{"formula": "amorphous In-Ga-Zn oxide (In:Ga:Zn = 1:3:6)", "case": "O atom (neighbours Zn at 1.91 Å (which has 4 O), Zn at 1.94 Å (4 O), In at 2.14 Å (5 O), In at 2.37 Å (4 O); 3.3 Å from the defect) at an O vacancy holding one H (charge -1; as H on metal; the missing O was bonded to 3 In and 1 Zn; nearest metals In at 2.1 Å, Zn at 2.3 Å, In at 2.4 Å, In at 2.4 Å and In at 3.1 Å)", "xc": "HSE06 ΔSCF on r²SCAN geometries", "remark": "not checked against measurements; a learned potential made the glass; it may ionize in a larger cell; metals trap two of the electrons, and in HSE06 such forms are almost never as stable as charge +1; without the cell's charged background, about 0.2 eV higher per unit of positive charge", "O 1s core-level binding energy shift relative to the O average in the defect-free film [eV]": -0.93}
{"formula": "amorphous In-Zn-O with In:Zn = 1:2", "case": "O atom (of a hydroxyl; neighbours Zn at 1.99 Å (which has 4 O), Zn at 2.00 Å (4 O), Zn at 2.15 Å (4 O); H at 0.987 Å; 0.99 Å from the defect) at interstitial H (charge +1; as a hydroxyl; nearest metals Zn at 2.3 Å, Zn at 2.5 Å, Zn at 2.5 Å, In at 2.6 Å and Zn at 2.7 Å)", "xc": "HSE06 ΔSCF on r²SCAN geometries", "remark": "a learned potential made the glass; without the cell's charged background, about 0.2 eV higher per unit of positive charge", "O 1s core-level binding energy shift relative to the O average in the defect-free film [eV]": 1.13}
{"formula": "amorphous In-Zn oxide (In:Zn = 1:1)", "case": "O atom (of a hydroxyl; neighbours Zn at 2.13 Å (which has 4 O), In at 2.24 Å (6 O), In at 2.40 Å (5 O); H at 0.990 Å; 0.99 Å from the defect) at interstitial H (charge +1; as a hydroxyl; nearest metals Zn at 2.2 Å, In at 2.6 Å, In at 2.7 Å, In at 2.7 Å and In at 2.9 Å)", "xc": "r²SCAN ΔSCF", "remark": "a learned potential made the glass; without the cell's charged background, about 0.2 eV higher per unit of positive charge", "O 1s core-level binding energy shift relative to the O average in the defect-free film [eV]": 1.25}
{"formula": "β-Si3N4(0001) with 6.0 F and 6.0 NH per nm²", "case": "O atom (bonded to C and Hf; accepting an H bond from N; one of 4 alike) of intact adsorbed Hf(OMe)4, coverage 0.67 per nm²", "xc": "PBEsol ΔSCF on r²SCAN+rVV10 geometries", "remark": "not checked against measurements; at best metastable, as a reacted form is lower", "binding-energy shift ΔEb of the O 1s photoemission peak, with O attached to C and Hf in gaseous hafnium(IV) methoxide as the reference [eV]": -0.59}
{"formula": "OH/H-terminated Si(100)-(2×1) (one of each per dimer, all OH on the same side of the dimer row)", "case": "O atom (in a molecule with no bond to the surface; bonded to H and S; donating an H bond to O) of intact adsorbed MeSO3H, coverage 0.85 per nm²", "xc": "r²SCAN ΔSCF on r²SCAN+rVV10 geometries", "remark": "not checked against measurements; the surface is metastable, as it has a lower form; at best metastable, as a reacted form is lower", "core-level O 1s binding-energy shift (relative to O bonded to H and S in gaseous MeSO3H) [eV]": -2.12, "initial-state part of the O 1s shift (relative to O bonded to H and S in gaseous MeSO3H) [eV]": -0.50, "final-state (screening) part of the O 1s shift (relative to O bonded to H and S in gaseous MeSO3H) [eV]": -1.62}
{"formula": "Ru(0001) surface with a 1/4 ML p(2×2) oxygen adlayer in hcp hollow sites", "case": "O atom (bonded to S, and to Ru of the surface) of intact adsorbed SO2, coverage 0.99 per nm²", "xc": "r²SCAN ΔSCF on r²SCAN+rVV10 geometries", "remark": "not checked against measurements", "ΔBE(O 1s) vs. O bonded to S in SO2(g) (adsorbate-free surface work function Φ added) [eV]": -4.35, "O 1s BE shift, initial-state part (adsorbate-free surface WF added, reference: O bonded to S in gas-phase SO2) [eV]": -0.46, "O 1s BE shift due to final-state effects, referenced to O bound to S in SO2 vapor (WF of the adsorbate-free surface added to the BE) [eV]": -3.89}
{"formula": "amorphous In-Ga-Zn-O (In:Ga:Zn = 5:1:3)", "case": "O atom (of those within 4 Å) whose 1s level changes most at an O vacancy holding one H (charge +1)", "xc": "r²SCAN ΔSCF", "remark": "not checked against measurements; a learned potential made the glass; without the cell's charged background, about 0.2 eV higher per unit of positive charge; some sites aren't minima in HSE06; some sites include a lasting rearrangement of the glass", "average O 1s binding energy shift of 18 sites with respect to the O average in the defect-free film [eV]": 0.08, "O 1s core-level shift (CLS) from the mean O 1s BE of the defect-free film, minimum across 18 sites [eV]": -0.70, "Eb(O 1s, highest of 18 sites) − Eb(O 1s, defect-free film mean) [eV]": 0.58, "site-averaged oxygen 1s core-electron binding energy shift (ΔCEBE) for the 4 sites bonded to 3 indium and 1 zinc atoms, relative to the oxygen mean in the defect-free film [eV]": 0.04}
{"formula": "Si(110) with an overlayer of SiO2", "case": "O atom (bonded to 2 Si at 1.60 to 1.72 Å with an angle of 138°; 3.4 Å from the defect's centre; 0.1 Å into the amorphous SiO2 from the interface) at interstitial H (charge -1; 2.6 Å into the Si from the interface) in a stack", "xc": "r²SCAN ΔSCF on HSE06 geometries", "remark": "atoms' shifts narrowly missed their lab check; one small model of the interface", "O 1s BE shift vs. the same atom without the defect [eV]": -1.17}
{"formula": "hydroxylated monoclinic HfO2 (-111) facet with 2.3 terminal OH and 2.3 μ-OH groups per nm²", "case": "O atom (in GaHO; bonded to H and Ga, and to Hf of the surface) of the adsorbed product of the step O-H* + O-Ga(OH)2* → (O)2Ga(OH)* + H2O (earlier: GaMe3 binds at O-H and loses Me as CH4, then H2O replaces the grafted group's Me with OH, releasing CH4 (twice)), coverage 0.76 per nm²", "xc": "PBEsol ΔSCF on r²SCAN+rVV10 geometries", "remark": "not checked against measurements; the product may have lower forms", "XPS chemical shift of O 1s vs. O bonded to 2 H in H2O(g) [eV]": -2.55}
{"formula": "amorphous In-Ga-Zn oxide (In:Ga:Zn = 2:1:1)", "case": "O atom (neighbours Zn at 1.93 Å (which has 4 O), In at 2.14 Å (5 O), In at 2.16 Å (6 O), In at 2.47 Å (5 O); 2.23 Å from the defect) at an O vacancy holding one H (charge -1; as H on metal; the missing O was bonded to 3 In and 1 Zn; nearest metals In at 1.8 Å, In at 2.1 Å, Zn at 2.2 Å, In at 2.3 Å and Ga at 3.2 Å)", "xc": "HSE06 ΔSCF on r²SCAN geometries", "remark": "not checked against measurements; a learned potential made the glass; it may ionize in a larger cell; metals trap two of the electrons, and in HSE06 such forms are almost never as stable as charge +1; without the cell's charged background, about 0.2 eV higher per unit of positive charge", "O 1s core-level binding energy shift relative to the O average in the defect-free film [eV]": -0.77}
{"formula": "amorphous In-Ga-O with In:Ga = 1:1", "case": "O atom (neighbours In at 2.15 Å (which has 5 O), In at 2.15 Å (6 O), In at 2.15 Å (5 O)), defect-free, quenched sample 6", "xc": "HSE06 ΔSCF on r²SCAN geometries", "remark": "not checked against measurements; a learned potential made the glass", "O 1s core-level binding energy shift relative to the O average in the defect-free film [eV]": -0.36}
{"formula": "α-cristobalite SiO2(101) with 4.9 single silanols per nm²", "case": "O atom (in C3H9O4Si; bonded to O and C; accepting an H bond from O) of the adsorbed product of the step O-SiMe2(OMe)* + O3 → O-SiMe(OMe)(OOOMe)* (earlier: SiMe2(OMe)2 binds at O-H and loses OMe as MeOH), coverage 0.61 per nm²", "xc": "PBEsol ΔSCF on r²SCAN+rVV10 geometries", "remark": "not checked against measurements; the product may have lower forms", "ΔBE(O 1s) vs. O bonded to O in O3(g) [eV]": -1.83}
{"formula": "amorphous In-Zn oxide (In:Zn = 1:5)", "case": "O atom (neighbours Zn at 1.89 Å (which has 3 O), Zn at 1.89 Å (4 O), Zn at 1.90 Å (4 O); 3.46 Å from the defect) at an O vacancy with one H 2.2 Å away (charge -1; as H on metal; the missing O was bonded to 4 Zn; the metals nearest to the vacant site are Zn at 1.6 Å, Zn at 1.6 Å, Zn at 1.9 Å, Zn at 2.3 Å and Zn at 3.4 Å)", "xc": "LAK ΔSCF on r²SCAN geometries", "remark": "not checked against measurements; a learned potential made the glass; it may ionize in a larger cell; metals trap two of the electrons, and in HSE06 such forms are almost never as stable as charge +1; without the cell's charged background, about 0.2 eV higher per unit of positive charge", "O 1s core-level binding energy shift relative to the O average in the defect-free film [eV]": -0.68}
{"formula": "amorphous Al2O3 between TaN(001) electrodes with 4.8 more O per nm²", "case": "O atom (bonded to 1 Si at 1.69 Å, 1 Al at 1.84 Å and 1 Ta at 2.23 Å; bonded to the added Si; 2.1 Å into the amorphous Al2O3 from the electrode's outer plane) at Si on Al's site (2.9 Å into the amorphous Al2O3 from the electrode's outer plane) in a stack", "xc": "LAK ΔSCF on r²SCAN geometries", "remark": "atoms' shifts narrowly missed their lab check; one small model of the interface; the stack has a lower, rebuilt form; the shift's zero is unsure by a few tenths of an eV", "O 1s binding energy minus its average over sites 3 to 5.5 Å from the metal in amorphous Al2O3 without the defect [eV]": 0.60}
{"formula": "hydroxylated hexagonal La2O3(0001), with 10.0 OH per nm²", "case": "surface O atom (bonded to H and 2 La, and to Al of the adsorbate; donating an H bond to O; 0.2 Å above the adsorbate-free surface's top heavy atom) beside the adsorbed product of the step O-AlEt2* + H2O → O-AlEt(OH)* + C2H6 (earlier: AlEt3 monomer binds at O-H and loses Et as C2H6), coverage 0.83 per nm²", "xc": "PBEsol ΔSCF on r²SCAN+rVV10 geometries", "remark": "its lab check passed, but had no case like this; one of several forms of this termination; the surface is metastable, as it has a lower form; the substrate's O line converged slowly; the product may have lower forms; a little less sure, as it converged slowly", "binding energy offset of the oxygen 1s photoemission peak from the substrate's own peak [eV]": 2.95}
{"formula": "amorphous InGaZn4O7 capped with amorphous HfO2", "case": "O atom (bonded to 2 Zn at 2.04 to 2.12 Å, 1 Hf at 2.06 Å and 1 In at 2.34 Å; 2.3 Å from the defect's centre; 1.0 Å into the amorphous InGaZn4O7 from the interface) at an O vacancy (charge 0; 0.6 Å into the amorphous InGaZn4O7 from the interface) in a stack", "xc": "PBEsol ΔSCF on HSE06 geometries", "remark": "atoms' shifts narrowly missed their lab check; one small model of the interface", "O 1s BE shift vs. the same atom without the defect [eV]": 0.33, "initial-state O 1s binding energy shift relative to the same atom in the defect-free structure [eV]": 0.47, "O 1s ΔBE, final-state part (with defect minus without, same atom) [eV]": -0.14}
{"formula": "amorphous In-Ga-Zn-O (In:Ga:Zn = 2:3:1)", "case": "O atom (of a hydroxyl; neighbours Ga at 1.83 Å (which has 4 O), In at 2.15 Å (6 O); H at 1.043 Å; 1.04 Å from the defect) at interstitial H (charge -1; as a hydroxyl; nearest metals Ga at 2.4 Å, Ga at 2.5 Å, In at 2.6 Å, Ga at 2.8 Å and In at 3.2 Å)", "xc": "HSE06 ΔSCF on r²SCAN geometries", "remark": "a learned potential made the glass; the structure isn't a minimum in HSE06; metals trap two of the electrons, and in HSE06 such forms are almost never as stable as charge +1; without the cell's charged background, about 0.2 eV higher per unit of positive charge", "O 1s core-level binding energy shift relative to the O average in the defect-free film [eV]": 0.71}
{"formula": "amorphous In-Ga-Zn-O (In:Ga:Zn = 2:1:2)", "case": "O atom (neighbours Ga at 1.93 Å (which has 3 O), In at 2.06 Å (5 O), In at 2.08 Å (4 O); 2.99 Å from the defect) at an O vacancy (charge 0; the missing O was bonded to 1 In, 1 Ga and 1 Zn; nearest metals Ga at 1.7 Å, Zn at 1.8 Å, Zn at 2.6 Å, In at 2.9 Å and Ga at 3.7 Å)", "xc": "r²SCAN ΔSCF", "remark": "not checked against measurements; a learned potential made the glass", "O 1s core-level binding energy shift relative to the O average in the defect-free film [eV]": -0.04}
{"formula": "amorphous Ga-Zn-O with Ga:Zn = 2:1", "case": "O atom (neighbours Ga at 1.86 Å (which has 5 O), Ga at 1.87 Å (4 O), Zn at 1.94 Å (3 O); 2.48 Å from the defect) at an O vacancy with one H 2.8 Å away (charge -1; as H on metal; the missing O was bonded to 2 Ga and 1 Zn; the metals nearest to the vacant site are Ga at 1.5 Å, Ga at 1.5 Å, Zn at 2.6 Å, Ga at 3.5 Å and Zn at 3.5 Å)", "xc": "HSE06 ΔSCF on r²SCAN geometries", "remark": "not checked against measurements; a learned potential made the glass; metals trap two of the electrons; without the cell's charged background, about 0.2 eV higher per unit of positive charge", "O 1s core-level binding energy shift relative to the O average in the defect-free film [eV]": -0.84}
{"formula": "a-HfO2/ML-MoS2", "case": "O atom (bonded to 5 Hf at 2.13 to 2.79 Å; 2.3 Å from the defect's centre; 6.1 Å into the amorphous HfO2 from the other interface) at an O vacancy (charge +2; 6.1 Å into the amorphous HfO2 from the interface) in a stack", "xc": "r²SCAN ΔSCF on HSE06+D3(BJ) geometries", "remark": "atoms' shifts narrowly missed their lab check; one small model of the interface; includes a wider rearrangement of the stack", "O 1s BE shift (reference: mean peak position inside the amorphous HfO2, defect absent) [eV]": 0.45}
{"formula": "amorphous Al2O3 on amorphous InGaZn4O7", "case": "O atom (bonded to 1 H at 0.97 Å, 1 Al at 1.88 Å and 1 Zn at 1.92 Å; bonded to the added H; 0.3 Å into the amorphous Al2O3 from the interface) at an O vacancy with added 2 H (charge +4; 0.3 Å into the amorphous InGaZn4O7 from the interface) in a stack", "xc": "PBEsol ΔSCF on HSE06 geometries", "remark": "atoms' shifts narrowly missed their lab check; one small model of the interface; includes a wider rearrangement of the stack; an unsure alignment; atoms move off their sites; the passivant doesn't stay bonded at the defect", "O 1s BE shift (reference: mean peak position inside the amorphous Al2O3, defect absent) [eV]": 2.17, "O 1s core-level shift in the initial-state approximation, relative to the average for atoms inside the amorphous Al2O3 in the absence of the defect [eV]": 2.23, "core-hole screening part of the oxygen 1s XPS peak shift from the mean position inside the defect-free amorphous Al2O3 layer [eV]": -0.06}
{"formula": "fluorinated bixbyite Y2O3(111) surface (3.1 bridging F/nm²)", "case": "O atom (in ClMoO2; bonded to Mo, and to Y of the surface) of reacted MoO2Cl2 (split into ClMoO2 (on O and Y) and Cl (on Y)), coverage 0.52 per nm²", "xc": "r²SCAN ΔSCF on r²SCAN+rVV10 geometries", "remark": "not checked against measurements; other products may be lower; less sure, as electrons probably drifted into a level that the hole pulls down", "O 1s binding energy minus that of O bonded to Mo in gaseous MoO2Cl2 [eV]": -2.05, "screening contribution to the O 1s binding energy shift with respect to O bound to Mo in gaseous MoO2Cl2 [eV]": -1.19}
{"formula": "amorphous In-Ga-Zn-O (In:Ga:Zn = 1:4:1)", "case": "O atom (neighbours Ga at 1.82 Å (which has 4 O), Zn at 1.93 Å (3 O), In at 2.11 Å (6 O)), defect-free, quenched sample 4", "xc": "r²SCAN ΔSCF", "remark": "not checked against measurements; a learned potential made the glass", "O 1s core-level binding energy shift relative to the O average in the defect-free film [eV]": -0.53}
{"formula": "am-In2O3", "case": "O atom (neighbours In at 2.10 Å (which has 5 O), In at 2.15 Å (5 O), In at 2.17 Å (6 O), In at 2.18 Å (6 O)), defect-free, quenched sample 6", "xc": "r²SCAN ΔSCF", "remark": "not checked against measurements; a learned potential made the glass", "O 1s core-level binding energy shift relative to the O average in the defect-free film [eV]": 0.36}
{"formula": "bare θ-TaN(0001), ending in Ta", "case": "O atom (in CH3O; bonded to C, and to 3 Ta of the surface) of reacted MeOH (split into CH3O (on Ta) and H (on Ta)), coverage 1.12 per nm²", "xc": "r²SCAN ΔSCF on r²SCAN+rVV10 geometries", "remark": "not checked against measurements; the surface is metastable, as it has a lower form; other products may be lower", "core-level O 1s binding-energy shift (relative to O bonded to H and C in gaseous MeOH, after adding the adsorbate-free surface's work function) [eV]": -1.33, "initial-state part of the O 1s shift (relative to O bonded to H and C in gaseous MeOH, after adding the adsorbate-free surface's work function) [eV]": 3.01, "final-state (screening) part of the O 1s shift (relative to O bonded to H and C in gaseous MeOH, after adding the adsorbate-free surface's work function) [eV]": -4.34}
{"formula": "SiO2/Si0.75Ge0.25(110) strained to Si", "case": "O atom (bonded to 2 Si at 1.59 to 1.72 Å with an angle of 133°; 2.3 Å from the defect's centre; 1.2 Å into the amorphous SiO2 from the interface) at interstitial H (charge -1; 0.1 Å into the Si0.75Ge0.25 from the interface) in a stack", "xc": "HSE06 ΔSCF", "remark": "atoms' shifts narrowly missed their lab check; one small model of the interface", "O 1s BE shift (reference: mean peak position inside the amorphous SiO2, defect absent) [eV]": -2.34}
{"formula": "antiferrodistortive SrTiO3", "case": "substitutional Al on the Ti site complexed with the H interstitial, charge 0, atom: O with 1 H at 0.97 Å, 1 Al at 1.95 Å, 1 Ti at 2.23 Å and 4 Sr at 2.65 to 3.00 Å, 1.0 Å from the defect", "xc": "HSE06 ΔSCF on r²SCAN geometries", "remark": "such values missed their lab check", "O 1s BE shift referenced to the same crystallographic site in the pristine host [eV]": 2.19, "O 1s BE shift referenced to the mean over O sites in the pristine host [eV]": 2.20}
{"formula": "amorphous In3GaZn2O8 capped with amorphous Al2O3", "case": "O atom (bonded to 1 H at 1.00 Å and 2 Al at 1.80 to 1.83 Å; bonded to the added H; 2.0 Å into the amorphous Al2O3 from the interface) at an O vacancy with added 2 H (charge +4; 0.3 Å into the amorphous In3GaZn2O8 from the interface) in a stack", "xc": "HSE06 ΔSCF", "remark": "atoms' shifts narrowly missed their lab check; one small model of the interface; includes a wider rearrangement of the stack; an unsure alignment; the passivant doesn't stay bonded at the defect; a lower structure may be missing", "O 1s BE shift (reference: mean peak position inside the amorphous Al2O3, defect absent) [eV]": 2.39}
{"formula": "amorphous In-Ga-O with In:Ga = 2:1", "case": "random atom, defect-free", "xc": "r²SCAN ΔSCF", "remark": "not checked against measurements; a learned potential made the glass", "O 1s core-level shift (CLS) averaged over the 7 sites with 3 In as bonded neighbours and referenced to the mean O binding energy in the defect-free film [eV]": -0.49, "site-averaged oxygen 1s core-electron binding energy shift (ΔCEBE) for the 18 sites bonded to 3 indium and 1 gallium atoms, relative to the oxygen mean in the defect-free film [eV]": 0.07, "O 1s core-level shift (CLS) averaged over the 12 sites with 4 In as bonded neighbours and referenced to the mean O binding energy in the defect-free film [eV]": -0.09, "site-averaged oxygen 1s core-electron binding energy shift (ΔCEBE) for the 6 sites bonded to 1 indium and 2 gallium atoms, relative to the oxygen mean in the defect-free film [eV]": 0.18}
{"formula": "HfZrO4 (hafnium zirconium oxide)", "sg": "Pc", "case": "substitutional Sc on the Hf site complexed with substitutional Si on the Hf site, polar orthorhombic phase, Hf and Zr in alternate (001) planes, charge -1, atom: O with 2 Zr at 2.05 to 2.15 Å, 1 Sc at 2.06 Å and 1 Si at 2.66 Å, 2.1 Å from the defect", "xc": "PBEsol ΔSCF on r²SCAN geometries", "remark": "such values missed their lab check", "O 1s BE shift referenced to the same crystallographic site in the pristine host [eV]": -0.88, "O 1s BE shift referenced to the mean over O sites in the pristine host [eV]": -0.66}
{"formula": "bare, unpassivated (110) InP", "case": "O atom (bonded to P of the surface) of adsorbed atomic O, coverage 0.68 per nm²", "xc": "r²SCAN ΔSCF on r²SCAN+rVV10 geometries", "remark": "not checked against measurements", "XPS chemical shift of O 1s vs. O bonded to 2 H in H2O(g) [eV]": -5.90, "initial-state contribution to the O 1s core-level shift relative to O bonded to 2 H in gas-phase H2O [eV]": -1.08, "final-state contribution to the O 1s core-level shift relative to O bonded to 2 H in gas-phase H2O [eV]": -4.82}
{"formula": "Si(001) with an overlayer of HfO2", "case": "O atom (bonded to 1 Si at 1.64 Å and 1 Sb at 2.02 Å with an angle of 144°; bonded to the added Sb; 0.3 Å into the amorphous HfO2 from the interface) at a Si dangling bond (backed by two Si and one O) with Sb in place of the Si (charge 0; 0.1 Å into the Si from the interface) in a stack", "xc": "HSE06 ΔSCF", "remark": "atoms' shifts narrowly missed their lab check; one small model of the interface", "O 1s BE shift (reference: mean peak position inside the amorphous HfO2, defect absent) [eV]": 0.21}